crystal, space group, case, theory, calculated E_gap [eV]
tetragonal Sr₆CSeCl₆, "P4/mmm, no. 123", -, PBEsol+D3(BJ), 0.00
PdHF6, C2/m, +0.75% biaxial strain in the (001) plane, optB88-vdW, 0.00